First-principles data

B3LYP run on Mo₄S₃Se₅ (No. 156), P_Se (site 5 of 5), P doping level: 20% (remark: doubtful) finished: net spin moment of the cell = 0.200 μB, largest spin moment on one atom = 0.172 μB
r²SCAN run on rutile nickelous fluoride (No. 136), Fᵢ⁰, supercell size: 24 atoms (remark: doubtful) finished: net spin moment of the cell = 0.092 μB, largest spin moment on one atom = 1.884 μB
r2SCAN+rVV10 run on Y₂GeSiO₇ (No. 8), Cl_O (site 1 of 5), 1 in every 21 substituted finished: net spin moment of the cell = 1 μB, largest spin moment on one atom = 0.301 μB
PBE run on KLaTi₂O₆ (No. 38), P_O (site 3 of 3), 1 in every 18 substituted finished: net spin moment of the cell = 1 μB, largest spin moment on one atom = 0.390 μB
PBEsol run on GaAl₃N₄ (No. 215), O_N, 1 in every 16 substituted (remark: doubtful) finished: net spin moment of the cell = 0.176 μB, largest spin moment on one atom = 0.014 μB
PBEsol run on NaPt₂Se₃ (No. 186), Na_Pt⁰ (6-fold site), supercell size: 24 atoms (remark: doubtful: the moment doesn't fit the electron count, so bands are partly filled on this k-mesh) finished: net spin moment of the cell = 0.778 μB, largest spin moment on one atom = 0.148 μB
LDA run on Ge₃Si₃N₈ (No. 5), Al_Si (site 2 of 2), 1 in every 6 substituted finished: net spin moment of the cell = 0.965 μB, largest spin moment on one atom = 0.063 μB
PBEsol run on Al₂PAs (No. 160), V_P⁰, supercell size: 28 atoms finished: net spin moment of the cell = 1 μB, largest spin moment on one atom = 0.055 μB
PBE run on zinc aluminum selenide (ZnAl₂Se₄) (No. 40), As_Se (next to 3 Al), As doping level: 12.5% (remark: doubtful: the moment doesn't fit the electron count, so bands are partly filled on this k-mesh) finished: net spin moment of the cell = 0.875 μB, largest spin moment on one atom = 0.228 μB
optB88-vdW run on ScGe2NbO8 (I-4), neutral Ge vacancy (site 1 of 2), 24-atom cell finished: net spin moment of the cell = 4 μB, largest spin moment on one atom = 0.683 μB
PBE run on Hf₂SnSiO₈ (No. 119), vanadium incorporated on the Hf sublattice (4-fold site), 1 in every 4 substituted finished: net spin moment of the cell = 1 μB, largest spin moment on one atom = 1.183 μB
PBE run on wurtzite zinc monoxide (No. 186), N_O, N doping level: 4.17% finished: net spin moment of the cell = 0.998 μB, largest spin moment on one atom = 0.388 μB